{"formula": "C6H6Br3N", "sg": "P21/m", "xc": "r2SCAN+rVV10", "electron effective mass [m₀]": 3.40}
{"formula": "CaLa2PtO6", "sg": "P21/c", "xc": "r2SCAN", "electron effective mass [m₀]": 2.40}
{"formula": "Ag3 Cl8 Cu1", "sg": "C2/m", "xc": "r2SCAN+rVV10", "electron effective mass [m₀]": 3.70}
{"formula": "NaAg2UCl8", "sg": "P-1", "xc": "r2SCAN+U", "electron effective mass [m₀]": 13.00}
{"formula": "Br2 Ge1 Sr3", "sg": "Immm", "xc": "r2SCAN+rVV10", "electron effective mass [m₀]": 0.36}
{"formula": "LaAlO3", "sg": "Imma", "xc": "r2SCAN", "electron effective mass [m₀]": 0.66}
{"formula": "Br6 In1 Na2 Sc1", "sg": "R3", "xc": "r2SCAN+rVV10", "electron effective mass [m₀]": 3.90}
{"formula": "Ba1 Ca2 P1 Sb1", "sg": "P4mm", "xc": "r2SCAN+rVV10", "electron effective mass [m₀]": 0.53}
{"formula": "Cu1 I1 La1 P1", "sg": "R-3m", "xc": "r2SCAN+rVV10", "electron effective mass [m₀]": 0.83}
{"formula": "Ba2PaO3N", "sg": "Immm", "xc": "r2SCAN", "electron effective mass [m₀]": 0.59}
{"formula": "AgCu4(AsO4)3", "sg": "C2/c", "xc": "r2SCAN", "electron effective mass [m₀]": 13.00}
{"formula": "Ba8 Cl4 N1 P3", "sg": "R-3m", "xc": "r2SCAN+rVV10", "electron effective mass [m₀]": 0.56}
{"formula": "Br1 F1 I1 U1", "sg": "R3m", "xc": "r2SCAN+rVV10", "electron effective mass [m₀]": 1.30}
{"formula": "Ca2 H6 Li1 Mn1", "sg": "Fm-3m", "xc": "r2SCAN", "electron effective mass [m₀]": 2.70}
{"formula": "Li2Ti2(PO4)3", "sg": "Pbcn", "xc": "r2SCAN+U", "electron effective mass [m₀]": 13.00}
{"formula": "C28H22Cl2CuN6O2S2", "sg": "P-1", "xc": "r2SCAN+rVV10", "electron effective mass [m₀]": 15.00}
{"formula": "H2SO4", "sg": "C2/c", "xc": "r2SCAN+rVV10", "electron effective mass [m₀]": 0.55}
{"formula": "Cu1 O4 P1", "sg": "Pnma", "xc": "r2SCAN", "electron effective mass [m₀]": 0.54}
{"formula": "In2GeSe4", "sg": "C2/m", "xc": "r2SCAN+rVV10", "electron effective mass [m₀]": 0.22}
{"formula": "C9H10N4O2", "sg": "P-1", "xc": "r2SCAN+rVV10", "electron effective mass [m₀]": 3.40}
{"formula": "C12H12N2O2S2", "sg": "P-1", "xc": "r2SCAN+rVV10", "electron effective mass [m₀]": 28.00}
{"formula": "Bi1 F2 O4 Rb5", "sg": "Amm2", "xc": "r2SCAN+rVV10", "electron effective mass [m₀]": 0.92}
{"formula": "Cu3 Li1 Se4 Zr1", "sg": "P-43m", "xc": "r2SCAN", "electron effective mass [m₀]": 0.99}
{"formula": "Bi1 Ga1 O6 Te1", "sg": "P-31c", "xc": "r2SCAN", "electron effective mass [m₀]": 0.50}
{"formula": "Cl3 K1 Mg1", "sg": "P4/mbm", "xc": "r2SCAN", "electron effective mass [m₀]": 0.43}
{"formula": "S8 Sb3 Ti1 Tl3", "sg": "R-3m", "xc": "r2SCAN+rVV10", "electron effective mass [m₀]": 0.20}
{"formula": "Co1 Cu2 Ge1 Se4", "sg": "I-4", "xc": "r2SCAN", "electron effective mass [m₀]": 0.52}
{"formula": "Br12 Hg1 Mn5", "sg": "C2/m", "xc": "r2SCAN+U+rVV10", "electron effective mass [m₀]": 2.30}
{"formula": "Au1 Fr1 S1", "sg": "Cmcm", "xc": "r2SCAN+rVV10", "electron effective mass [m₀]": 0.45}
{"formula": "Ba1 O9 S3", "sg": "P21", "xc": "r2SCAN", "electron effective mass [m₀]": 16.00}
{"formula": "PdRhF6", "sg": "P21/c", "xc": "r2SCAN", "electron effective mass [m₀]": 10.00}
{"formula": "Mn1 Na3 S8 Y3", "sg": "R-3m", "xc": "r2SCAN", "electron effective mass [m₀]": 1.10}